Within r2SCAN, I trapped at a vacancy in W in Im-3m (vacancies in equilibrium, under 1 bar each of HI and H2, if no compound forms) (remark: not checked against measurements) is found to have a log10 of the iodine solubility (atoms per host atom) at 100 °C of -78.1, a log10 of the iodine solubility (atoms per host atom) at 400 °C of -45.7 and a log10 of the iodine solubility (atoms per host atom) at 800 °C of -30.6.